Simulation summary

compound & case & method & remark & result \\
\hline
Pb-doped monoclinic Hf₀.₅Zr₀.₅O₂ (P21/c) with Pb on 6.25% of cation sites and charge-compensating vacancies on 3.12% of O sites & fully relaxed Hf₁₅Zr₁₅Pb₂O₆₂ supercell, one special quasi-random structure & DFT (PBEsol) & - & mean static k value at fixed strain 20.8; lowest principal static dielectric constant at constant strain 17.4; intermediate principal low-frequency dielectric constant at constant strain, ionic plus electronic 22.1; largest principal static relative permittivity ε^S 22.9 \\
amorphous Al₂O₃ with 7.2 OH/nm² & reaction O-H* + SiH4 → O-SiH3* + H2, cell footprint 1.11 nm², gas pressure set to 10 Pa & transition-state theory on HSE06-D3(BJ)//r2SCAN+rVV10 & r2SCAN+rVV10 missed its lab check on sticking probabilities; a higher saddle may lie on the way; an unconfirmed saddle; an upper limit; from a constrained structure, not a true saddle; includes a surface proton's move; one patch of a glass that a learned potential made; other bonds change too; the slab has a lower form & Ea(from adsorbed state, 250 °C) in the Arrhenius rate law 0.79 eV; log10(k/s⁻¹) from the adsorbed state at 250 °C 4.0 \\